First-principles data

formula & space group & functional & G-modulus [GPa] & tensile modulus [GPa] \\
\hline
intermetallic CsMgBi & P6_3/mmc & r2SCAN+rVV10 & 14 & 33 \\
KAl5O2N4 & I-4m2 & r2SCAN+rVV10 & 74 & 190 \\
Cs2Be7FeHf8Te8 & P1 & r2SCAN+rVV10 & 28 & 70 \\
HgNiF6 & R-3 & r2SCAN+rVV10 & 16 & 43 \\